With r²SCAN+rVV10, we obtain for a film of P6_422 TaSi2(10-10) on Pm-3m CoGa(110) a separation work of 3.14 J m⁻², a shortest film–substrate distance of 2.26 Å and a ΔΦ (TaSi2 relative to CoGa) of -1.22 eV.

Calculations on a film of Fm-3m Pt(100) on P6_3/mmc CrSb(10-10) with r²SCAN+rVV10 yield a separation work of 3.33 J m⁻², a shortest film–substrate distance of 2.54 Å and a ΔΦ (Pt relative to CrSb) of 0.824 eV.

With r²SCAN with HSE06 band edges, we obtain for Ni on amorphous HfO2 (remark: a learned potential made the glass; doubtful) a p-SBH of 3.66 eV.

Calculations on GaS on arsenene with HSE06 with r²SCAN's spin-orbit shift yield a calculated bandgap of arsenene of 2.12 eV and a calculated bandgap of GaS of 3.30 eV.